Simulation summary

[DFT-r2SCAN] CoPdPt intermetallic (space group C2/m, #12): mean Bader basin volume (Co) = 10.4 Å³, mean Bader basin volume (Pd) = 14.5 Å³, mean Bader basin volume (Pt) = 16.9 Å³
[DFT-r2SCAN] AuCu3-type PuPb3: mean Bader basin volume (Pu) = 24.4 Å³, mean Bader basin volume (Pb) = 30.2 Å³
[DFT-r2SCAN] BaHf2N3 (barium hafnium nitride) (space group Immm, #71): mean Bader basin volume (Ba) = 23.1 Å³, mean Bader basin volume (Hf) = 12.1 Å³, mean Bader basin volume (N) = 15.0 Å³
[DFT-r2SCAN] SrPd3Ga5 intermetallic (space group Cmcm, #63): mean Bader basin volume (Sr) = 20.3 Å³, mean Bader basin volume (Pd) = 22.6 Å³, mean Bader basin volume (Ga) = 16.4 Å³
[DFT-r2SCAN] Nb2CoB2 (space group Cmmm): mean Bader basin volume (Nb) = 12.6 Å³, mean Bader basin volume (Co) = 13.8 Å³, mean Bader basin volume (B) = 9.0 Å³
[DFT-r2SCAN] Y2AlGe2 (yttrium aluminum germanide) (space group P4/mbm, #127): mean Bader basin volume (Y) = 16.4 Å³, mean Bader basin volume (Al) = 18.4 Å³, mean Bader basin volume (Ge) = 27.1 Å³
[DFT-r2SCAN] Zr6Rh7Al16 intermetallic (space group Fm-3m, #225): mean Bader basin volume (Zr) = 16.2 Å³, mean Bader basin volume (Rh) = 31.9 Å³, mean Bader basin volume (Al) = 8.9 Å³
[DFT-r2SCAN] Ti5NbSn3 intermetallic (space group P63/mcm, #193): mean Bader basin volume (Ti) = 13.2 Å³, mean Bader basin volume (Nb) = 18.7 Å³, mean Bader basin volume (Sn) = 26.7 Å³
[DFT-r2SCAN] Ag7 F5 Se1 (space group Cmcm, #63): mean Bader basin volume (Ag) = 17.0 Å³, mean Bader basin volume (Se) = 21.4 Å³, mean Bader basin volume (F) = 11.6 Å³
[r2SCAN+rVV10] BaNp2S4 (barium neptunium sulfide) (space group Cmcm, #63): mean Bader basin volume (Ba) = 26.4 Å³, mean Bader basin volume (Np) = 21.1 Å³, mean Bader basin volume (S) = 30.3 Å³
[DFT-r2SCAN] Au3Sn2Ge2 (space group C2/m): mean Bader basin volume (Au) = 24.4 Å³, mean Bader basin volume (Sn) = 21.7 Å³, mean Bader basin volume (Ge) = 18.1 Å³
[DFT-r2SCAN] La3Ir2Pt2Si4 (lanthanum iridium platinum silicide) (space group Immm, #71): mean Bader basin volume (La) = 20.4 Å³, mean Bader basin volume (Ir) = 21.9 Å³, mean Bader basin volume (Pt) = 26.1 Å³, mean Bader basin volume (Si) = 15.4 Å³
[r2SCAN+rVV10] C12H5Cl2F4Hg2NO2 (space group P21, #4): mean Bader basin volume (N) = 7.1 Å³, mean Bader basin volume (H) = 6.5 Å³, mean Bader basin volume (Hg) = 24.1 Å³, mean Bader basin volume (C) = 9.7 Å³, mean Bader basin volume (O) = 15.4 Å³, mean Bader basin volume (Cl) = 28.6 Å³
[DFT-r2SCAN] Ag6CrF12 (silver chromium fluoride) (space group R-3, #148): mean Bader basin volume (Ag) = 17.5 Å³, mean Bader basin volume (Cr) = 7.1 Å³, mean Bader basin volume (F) = 13.3 Å³
[r2SCAN+U] Ca7 Mn6 O23 Sr1 Ti2 (space group P1, #1): mean Bader basin volume (Sr) = 15.4 Å³, mean Bader basin volume (Ca) = 11.3 Å³, mean Bader basin volume (Mn) = 7.2 Å³, mean Bader basin volume (Ti) = 7.2 Å³, mean Bader basin volume (O) = 12.2 Å³
[DFT-r2SCAN] Al1 O8 S2 Tl1 (space group P-3m1, #164): mean Bader basin volume (Tl) = 30.0 Å³, mean Bader basin volume (Al) = 3.1 Å³, mean Bader basin volume (S) = 3.4 Å³, mean Bader basin volume (O) = 15.5 Å³